First-principles data

PbCdSiS4 [Fdd2] by r2SCAN+rVV10 → shear modulus 19 GPa, Young's modulus 49 GPa
FeGa [P4/mmm] by DFT-r2SCAN → shear modulus 75 GPa, Young's modulus 191 GPa
SrCa3Al6O12 [R3m] by DFT-r2SCAN → shear modulus 30 GPa, Young's modulus 75 GPa
potassium calcium iodide (KCaI3) [R3c] by DFT-r2SCAN → shear modulus 7 GPa, Young's modulus 18 GPa
YInSe2 [R-3m] by r2SCAN+rVV10 → shear modulus 25 GPa, Young's modulus 63 GPa
TlLaSiO4 [P212121] by DFT-r2SCAN → shear modulus 46 GPa, Young's modulus 119 GPa
CoO(OH) [R3m] by DFT-r2SCAN → shear modulus 66 GPa, Young's modulus 173 GPa
Zr3TiN4 [P-3m1] by DFT-r2SCAN → shear modulus 174 GPa, Young's modulus 428 GPa
Hf7ZrO16 [P-1] by DFT-r2SCAN → shear modulus 102 GPa, Young's modulus 262 GPa
Y3SnB [Pm-3m] by DFT-PBEsol → shear modulus 54 GPa, Young's modulus 129 GPa
monoclinic double perovskite La2MgHfO6 by DFT-r2SCAN → shear modulus 80 GPa, Young's modulus 205 GPa
Ga4As4H4ICl3 [Pm] by r2SCAN+rVV10 → shear modulus 15 GPa, Young's modulus 38 GPa
Tl2SrSb4Si4O20 [P-31m] by r2SCAN+rVV10 → shear modulus 31 GPa, Young's modulus 79 GPa
Zn2GeON2 [I-4m2] by DFT-r2SCAN → shear modulus 78 GPa, Young's modulus 204 GPa
Li5Ni4GaTi2O12 [C2] by DFT-r2SCAN → shear modulus 99 GPa, Young's modulus 246 GPa
MgZn2BeS4 [I-42m] by r2SCAN+rVV10 → shear modulus 36 GPa, Young's modulus 93 GPa
Cs2Cd7SnSe10 [C2/c] by r2SCAN+rVV10 → shear modulus 10 GPa, Young's modulus 28 GPa
KNa4Ca4(AsO4)4F [I-4] by DFT-r2SCAN → shear modulus 35 GPa, Young's modulus 89 GPa
Th3Ge2 [P4/mbm] by DFT-r2SCAN → shear modulus 47 GPa, Young's modulus 120 GPa
ScAlTiO5 [Pnma] by DFT-r2SCAN → shear modulus 84 GPa, Young's modulus 218 GPa
Sr5Rh2Pd2Ge4H5F [I-4m2] by DFT-PBEsol → shear modulus 36 GPa, Young's modulus 89 GPa
CaHfZrN3 [P3m1] by DFT-PBEsol → shear modulus 149 GPa, Young's modulus 360 GPa
Nb3C2N [P-3m1] by DFT-r2SCAN → shear modulus 190 GPa, Young's modulus 473 GPa
Si7Se2 [I-4m2] by r2SCAN+rVV10 → shear modulus 29 GPa, Young's modulus 73 GPa